DFT results

beryllium hexaaluminate (BeAl6O10) (space group P2_1/c) was studied in r2SCAN, where its energy required to separate the solid into free neutral atoms equals 6.43 eV/atom.
corrosive sublimate (HgCl2) (space group Pnma) was studied in r2SCAN, where its energy required to separate the solid into free neutral atoms equals 1.81 eV/atom. Experiment gives it a cohesive energy of 529 kJ/mol (298 K).